Q: What does HSE06 give for K3Zn2F7 (space group I4/mmm)?
A: The computed bandgap is 6.63 eV.